First-principles data

r²SCAN ΔSCF run on amorphous In-Ga-Zn oxide (In:Ga:Zn = 10:1:1), O atom (neighbours Ga at 1.86 Å (which has 4 O), In at 2.03 Å (5 O), In at 2.10 Å (6 O)), defect-free, quenched sample 7 (remark: not checked against measurements; a learned potential made the glass) finished: O 1s core-level binding energy shift relative to the O average in the defect-free film = 0.18 eV
LC-ωPBE-D3(BJ)/SMD//B3LYP-D4 run on aqueous Sc-O scission with the HF/H3O⁺ pair as the etchant (Sc(OH)F(H2O)-OSc(OH)2(H2O) cluster for Sc2O3), 3 extra explicit H2O, [preassociated etchant] = 1 M, via initial coordination of the entering group to the metal (remark: this method missed its lab check; the change with temperature is unreliable; another path, with a much lower barrier, may be taken instead; the metal has fewer neighbors than in many solids, so may react far more easily than its film; the metal may hold too few waters; ωB97M-V's barriers on metals are below measured ones; forms with a further bridge, which can be much lower, were left out) finished: log10 of the per-bond transition state theory rate in s⁻¹ at 80 °C with 1 M preformed etchant complex = 6.4
GGA-PBEsol run on a 3-atom Ir cluster on Si(100)-(2×1), with one Cl on each dimer atom, lowest form found, including any reaction with the surface (remark: the same calculation in r2SCAN+rVV10 missed its lab check; an atom lies within the surface; may include a change of the surface itself; the lowest form lies wholly beneath the top layer; it reacts with the surface, and a lower structure may well be missing) finished: average adatom–adatom binding energy per atom of the cluster, isolated-adatom reference (positive = attractive) = 0.82 eV
r²SCAN run on amorphous indium gallium zinc oxide with an atomic ratio of In:Ga:Zn = 3:1:2, Zn atom (bonded to 4 O; 3.68 Å from the defect) at interstitial H (charge +1; as a hydroxyl; nearest metals Zn at 2.4 Å, In at 2.5 Å, Zn at 2.7 Å, In at 2.8 Å and Ga at 2.8 Å) (remark: not checked against measurements; a learned potential made the glass; without the cell's charged background, about 0.2 eV higher per unit of positive charge; with the core hole its sign may differ) finished: initial-state Zn 1s core-level binding energy shift relative to the Zn average in the defect-free film = 0.32 eV, Zn 1s BE shift (initial state only, same atom, defective minus pristine) = 0.06 eV
r²SCAN run on Ti-substituted 3C-SiC (F-43m, 1.56% of the Si sublattice, dopant concentration 7.6×10²⁰ cm⁻³), periodically doped with neutral impurities, r2SCAN cell parameters from before doping, excluding SOC (remark: not checked against measurements) finished: shift of the valence band maximum on doping, referenced to the host atomic cores = -0.045 eV, retained spectral weight at the valence band maximum (VBM) = 98 %, Ti-projected weight of the valence-band edge = 1.0 %, ΔE_CBM (doped minus undoped, host cores aligned) = 0.006 eV, conduction-band-edge spectral weight after doping = 95 %, atom-projected weight of Ti at the conduction band edge EC = 3.5 %
B2GP-PLYP-D3(BJ)//ωB97X-D3(BJ) run on gas-phase dissociative electron attachment e⁻ + ScCp2(SH) → ScCp(SH) + Cp⁻ (remark: not checked against measurements) finished: thermochemical reaction threshold ΔE(0 K) = 2.82 eV
r²SCAN+rVV10//rev-vdW-DF2 run on splitting of surface-bound CH3CH2CH2CH into surface-bound CH3CH2CH2C and one hydrogen adatom on the silicon/titanium-terminated (131) face of C54 TiSi2 (a-axis shortest, c-axis longest) (remark: not checked against measurements) finished: ΔE_rxn (species adsorbed separately) = 0.15 eV
HISS run on interstitial O near the interfaces of SiO2 on 4H-SiC(0001) and (000-1), 4H-SiC (000-1) C-face/SiO2, interface 2, 4.9 Å into the 4H-SiC, charge +2 bonded to 1 C and 2 Si, charge -2 bonded to 3 Si (remark: one site in one model; the same calculation in HSE06 missed its lab check) finished: position of the +1/0 charge transition level relative to the valence-band maximum of 4H-SiC = 0.56 eV, position of the 0/-2 charge transition level relative to the valence-band maximum of 4H-SiC = 3.19 eV
HISS run on regular Si-O bond adjacent to the SiO2/Si(001) interface, 0.7 Å into the amorphous SiO2 from interface 1, total charge 0, reaction: among the atoms of Si-O + HF, a step that breaks F-H and forms Si-F and O-H (remark: one path at one site in one model; a more direct path may be much lower; not checked against measurements) finished: reverse activation energy = 0.41 eV
ωB97M-V//ωB97X-D3(BJ) run on gaseous CoCp(C4H6)⁺, cation of: (butadiene)(cyclopentadienyl)cobalt finished: spin multiplicity of the ground state = 2
ωB97X-D3(BJ) run on transition state of the gas-phase ligand exchange MoHCp(CO)3 + SiH2Cl2 → MoCpCl(CO)3 + SiH3Cl, singlet PES finished: d(Si–H) of the forming bond = 1.51 Å, Mayer bond order (MBO) of the Si–H bond being formed = 0.71
harmonic transition-state theory on RPBE//rev-vdW-DF2 run on reaction MoH2Cp2* + O* → MoH2(cyclo[CCHCHCHCH])(Cp)* + OH* on Mo(321) precovered with 10.8 O per nm², 1.67 nm² surface supercell (remark: an adsorbate's ring lies on the surface, and has nearly left its metal; an adsorbed state may be short-lived; it may split as it lands; the barrier may be far too high, as the path may not begin at the reactant's lowest pose; may be too fast, as any rise to the separated fragments isn't counted) finished: lg(kf/s⁻¹) at 200 °C, site-normalised, unit coverages = -4.9, lg(kf/s⁻¹) at 300 °C, site-normalised, unit coverages = -1.7, lg(kf/s⁻¹) at 400 °C, site-normalised, unit coverages = 0.5
G0W0@ωB97X-D3(BJ)//ωB97X-D3(BJ) run on gaseous Si(OH)2(OMe), name: dihydroxo(methoxo)silicon (remark: not checked against measurements) finished: vertical ionization energy from occupied level 13 (counted from the HOMO, degenerate levels as one) = 16.8 eV, vertical ionization energy from occupied level 14 (counted from the HOMO, degenerate levels as one) = 17.9 eV, vertical ionization energy from occupied level 15 (counted from the HOMO, degenerate levels as one) = 19.3 eV, vertical ionization energy from occupied level 16 (counted from the HOMO, degenerate levels as one) = 22.8 eV, vertical ionization energy from occupied level 17 (counted from the HOMO, degenerate levels as one) = 31.3 eV, vertical ionization energy from occupied level 18 (counted from the HOMO, degenerate levels as one) = 31.9 eV
HSE run on rock-salt magnesium monoxide, complex of a Li-on-Mg substitution and a N-on-O substitution, charge 0, spin 1, about C2v symmetry, nucleus: Li with 5 O at 1.96 to 2.16 Å and 1 N at 2.28 Å, part of the defect, 2.28 Å from the atom with the most spin finished: smallest-magnitude principal component of the ⁷Li HFC tensor = -2.36 MHz, ⁷Li A-tensor eigenvalue with the second-largest absolute value = -2.58 MHz, largest-magnitude principal value of the ⁷Li hyperfine tensor = 4.69 MHz
PBEsol on r²SCAN geometries run on amorphous HfO2 between TaN(001) electrodes with 4.8 more O per nm², O vacancy (2.0 Å into the amorphous HfO2 from the electrode's outer plane; nearest its centre are N at 0.1 Å, Ta at 1.9 Å and Hf at 2.1 Å) in a stack (remark: atoms' shifts narrowly missed their lab check; one small model of the interface; the stack has a lower, rebuilt form; includes a wider rearrangement of the stack; atoms move off their sites) finished: initial-state contribution to the defect-induced O 1s binding-energy shift of an atom 2.7 Å from the defect's center = 0.04 eV, defect-induced O 1s BE shift without final-state effects (one atom 2.8 Å from the defect center, lower signed value of the 2 site types there) = 0.16 eV, initial-state contribution to the defect-induced O 1s binding-energy shift ΔEB of an individual atom 2.8 Å from the defect center (algebraically higher of 2 distinct shifts at that distance) = 0.26 eV, initial-state contribution to the defect-induced O 1s binding-energy shift of an atom 2.9 Å from the defect's center = 0.04 eV, initial-state contribution to the defect-induced O 1s binding-energy shift of an atom 3.0 Å from the defect's center = 0.08 eV, defect-induced Hf 4f BE shift without final-state effects (one atom 3.0 Å from the defect center, lower signed value of the 2 site types there) = 0.04 eV
LAK on r²SCAN+rVV10 geometries run on HfS2 (P-3m1) with Br on 2.08% of the S sites (6.2×10²⁰ cm⁻³), bulk layered crystal, periodic array of neutral dopants, at the undoped r2SCAN+rVV10 lattice, no spin-orbit coupling (remark: not checked against measurements) finished: shift of the valence band maximum on doping, referenced to the host atomic cores = -0.054 eV, retained spectral weight at the valence band maximum (VBM) = 98 %, Br-projected weight of the valence-band edge = 1.0 %, ΔE_CBM (doped minus undoped, host cores aligned) = -0.027 eV, conduction-band-edge spectral weight after doping = 90 %, atom-projected weight of Br at the conduction band edge EC = 0.2 %
r²SCAN+rVV10 run on α-cristobalite SiO2(101) with 4.9 single silanols per nm², band of the Si-O stretch of O bonded to Mo and Si (mixed with the Mo-O stretch of O bonded to Mo and Si; one mode per cell) at the reacting site after the step O-MoOCl3* + H2S → O-MoOCl2(SH)* + HCl (earlier: MoOCl4 binds at O-H and loses Cl as HCl), 1.6 nm² cell (remark: the product may have lower forms) finished: average length of the bonds undergoing the stretching vibration = 1.653 Å, longitudinal interatomic force constant (Cartesian IFC) of the bond = 16.6 eV/Å², assigned motion's contribution to the vibrational band = 56 %
r²SCAN-D4//ωB97X-D3(BJ) run on the gas-phase dissociative electron attachment e⁻ + NbPhCl4 → NbCl4⁻ + Ph (remark: not checked against measurements) finished: thermochemical reaction threshold ΔE(0 K) = -0.33 eV
r²SCAN+rVV10 run on otherwise clean Ge(111)-2×2 with adatoms, reaction CH3* + H* → CH4(g) (recombinative desorption) at an adatom and the nearest rest atom (Ge-CH3 and Sn-H), 1.66 nm² cell (remark: not checked against measurements) finished: net reaction energy to the desorbed, separated products = -0.15 eV, ΔE_rxn (adsorbed products, before desorption) = -0.24 eV, product desorption energy = 0.08 eV
HSE06 ΔSCF on r²SCAN+rVV10 geometries run on hydroxylated hexagonal La2O3(0001), with 10.0 OH per nm², surface O atom (bonded to 2 La, and to Ta of the adsorbate; 0.1 Å below the adsorbate-free surface's top heavy atom) beside the adsorbed product of the step O-H* + Ta(NtBu)(NEt2)3 → O-Ta(NtBu)(NEt2)2* + HNEt2, coverage 0.83 per nm² (remark: its lab check passed, but had no case like this; one of several forms of this termination; the surface is metastable, as it has a lower form; the substrate's O line converged slowly; the product may have lower forms; a little less sure, as it converged slowly) finished: O 1s relative binding energy (substrate line set to zero) = 0.72 eV
LDA on r²SCAN+rVV10 geometries run on a shorted capacitor of wurtzite Al0.67Sc0.33N (0001) between Mo(110) electrodes, 8 cation planes thick, ordered alloy with zigzag chains of the rarer cation, bcc Mo strained to fit the film, abrupt single-domain model, with Ru in place of the metal of the electrode's first plane at its top interface, polarized toward the top interface (remark: not checked against measurements; an electrode reconstructed) finished: shift of the electron Schottky barrier at the upper interface relative to the unmodified interface = -0.08 eV
PBEsol on HSE06 geometries run on monoclinic HfO2 [P21/c], Ti on Hf's site next to interstitial O, charge -1, spin 1/2, about C1 symmetry, nucleus: Ti with 7 O at 1.86 to 2.52 Å, part of the defect, 3.61 Å from the atom with the most spin (remark: not checked against measurements; this charge is never the stable one; the sign means little, as η is near 1) finished: quadrupole coupling constant eQV_zz/h for titanium-47 = -25.0 MHz
LC-ωPBE-D3(BJ)/SMD//B3LYP-D4 run on OH⁻-mediated Ga–O bond scission in the Ga2O3 model cluster GaCl2(H2O)-OGa(OH)2(H2O) in water, hydrolysis reaction, 3 additional explicit waters, etchant concentration 1 mol/L (remark: this method missed its lab check; includes the metal's uptake of water; the metal may hold too few waters; forms with a further bridge, which can be much lower, were left out) finished: G_rel of the reactant complex (RC) at 25 °C, with the infinitely separated reactants set to zero = -58.4 kJ mol⁻¹, free energy barrier to Ga–O bond breaking measured from the isolated reactants at 25 °C = -26.3 kJ mol⁻¹, product-complex free energy at 25 °C, referenced to the free reactants = -47.0 kJ mol⁻¹
r²SCAN run on MgZnO2 (Pmc21) with Mo on 3.12% of the Zn sites (6.6×10²⁰ cm⁻³), ordered alloy, periodic array of neutral dopants, at the undoped r2SCAN lattice, site symmetry 1 (remark: not checked against measurements; another form is close in energy, and other methods may prefer it) finished: SOC-induced change in EF − E_CBM (undoped host, rigid-band approximation, same electron concentration) = 0.000 eV
r²SCAN on HSE06 geometries run on 4H-carborundum, complex of a Cl-on-C substitution and a vanadium-on-Si substitution, 4H polytype, charge +3, spin 1/2, on the quasi-cubic site of C and the quasi-cubic site of Si, about Cs symmetry, nucleus: C with 4 Si at 1.85 to 1.89 Å, 3.96 Å from the atom with the most spin, mean of 2 alike finished: net spin within the atom's Voronoi cell = 0.010 electrons
PBE0-D3(BJ)//ωB97X-D3(BJ) run on the gas-phase dissociative electron attachment e⁻ + Cu(hfac)2 → Cu(hfac) + hfac⁻, hfac: hexafluoroacetylacetonato (remark: not checked against measurements) finished: thermochemical reaction threshold ΔE(0 K) = -0.66 eV
G0W0@ωB97X-D3(BJ)//ωB97X-D3(BJ) run on gaseous [Al(NMe2)3]2, name: tris(dimethylamido)aluminium dimer (remark: not checked against measurements) finished: vertical ionization energy from occupied level 14 (counted from the HOMO, degenerate levels as one) = 14.7 eV, vertical ionization energy from occupied level 15 (counted from the HOMO, degenerate levels as one) = 14.9 eV, vertical ionization energy from occupied level 16 (counted from the HOMO, degenerate levels as one) = 15.1 eV, vertical ionization energy from occupied level 17 (counted from the HOMO, degenerate levels as one) = 15.1 eV, vertical ionization energy from occupied level 18 (counted from the HOMO, degenerate levels as one) = 15.5 eV, vertical ionization energy from occupied level 19 (counted from the HOMO, degenerate levels as one) = 15.5 eV
PBEsol on r²SCAN geometries run on zirconium(IV) carbide [Fm-3m, #225], Re-on-Zr substitution (remark: not checked against measurements) finished: solution energy of Re relative to bulk Re and bulk Zr = 2.94 eV
LDA run on wurtzite AlN alloyed with Zn and Ge at 4.17% and 4.17% of the cation sites, respectively, zero external stress, single Al44Zn2Ge2N48 SQS cell, concerted ferroelectric switching via layered hexagonal geometry (remark: the same calculation in r2SCAN+rVV10 missed its lab check; real films switch at far lower fields) finished: intrinsic coercive field from the maximum slope of the switching path, forward = 30.2 MV/cm, Ec (intrinsic, max. path slope, backward) = 30.4 MV/cm
r²SCAN run on zinc-blende ZnS [F-43m, #216], V_Zn-mediated Cd_Zn diffusion, path: the lowest for long-range travel, charge -2 (remark: not checked against measurements) finished: diffusion barrier = 1.38 eV
RPBE run on grain boundary diffusion of As along the Σ5 (210)[001] symmetric tilt grain boundary in fcc Rh (remark: the same calculation in r2SCAN missed its lab check) finished: Q = E_f + Em along [001] (E_f = 0 if no defect must form) = 1.42 eV, Q = E_f + Em along [1-20] (E_f = 0 if no defect must form) = 1.96 eV, minimum activation energy over directions, referenced to bulk diffusion = -1.12 eV, minimum Qgb plus segregation energy, relative to lattice diffusion = -2.29 eV
HISS run on an As vacancy near the interface of Al2O3 on Ga-terminated GaAs(001), 1.7 Å into the GaAs from interface 1, the upper cation-terminated (001) face of GaAs against Al2O3, at a site bonded to 4 Ga (remark: one site in one model; the defect moves or rebonds away from this site; includes a wider rearrangement of the stack; a lower state of another sort isn't counted; not converged with the cell's size; the same calculation in HSE06 missed its lab check) finished: defect transition level (+1/-1) above EV of GaAs = 1.12 eV